C12H13NO8 (space group P-1, no. 2) by r2SCAN+rVV10 -> E_form -0.58 eV per atom
Mg3Ag5Sn (space group P63/mcm, no. 193) by r2SCAN meta-GGA -> real part of the dielectric constant at a wavelength of 633 nm -24, Im(ε) at 633 nm 20
Tl2AgCuF8 (space group P-1, no. 2) by r2SCAN meta-GGA -> Cu-site μ_spin magnitude (incl. SOC) 0.69 Bohr magnetons
Pt6AgZn (space group P4/mmm, no. 123) by r2SCAN meta-GGA -> DOS(EF) (with SOC) 0.77 per eV per atom